amorphous InGaZnO4 of low density (4.75 g/cm³), In atom (neighbours O at 2.08, 2.13 and 2.15 Å; H at 2.19 Å; nearest metal Zn at 3.00 Å; 1.81 Å from the defect) with the most spin in its sphere at an O vacancy holding one H (charge 0; as H on metal; the missing O was bonded to 1 In, 1 Ga and 1 Zn; nearest metals In at 1.8 Å, Zn at 2.0 Å, Ga at 2.3 Å, In at 3.7 Å and Zn at 4.1 Å) by LAK on r²SCAN geometries (remark: a learned potential made the glass; this form is never the stable one in HSE06) => s-orbital spin population in the atom's PAW sphere 0.145 electrons, atomic p spin population (PAW sphere) 0.073 electrons, net spin of d character in the atom's projector augmented-wave sphere -0.003 electrons